{"formula": "reduced-density amorphous InGaZnO4 (ρ = 5.24 g cm⁻³)", "case": "O atom (bonded to 2 Ga and 1 Zn; 3.72 Å from the defect) at interstitial H (charge +1; as a hydroxyl; nearest metals In at 2.6 Å, Zn at 2.7 Å, Zn at 2.7 Å, Zn at 2.7 Å and Ga at 3.3 Å)", "xc": "r²SCAN", "remark": "not checked against measurements; a learned potential made the glass; without the cell's charged background, about 0.2 eV higher per unit of positive charge; with the core hole its sign may differ", "initial-state O 1s binding-energy shift (relative to its element's mean in the defect-free film) [eV]": -0.10, "initial-state O 1s binding-energy shift (relative to the same atom without the defect) [eV]": 0.09}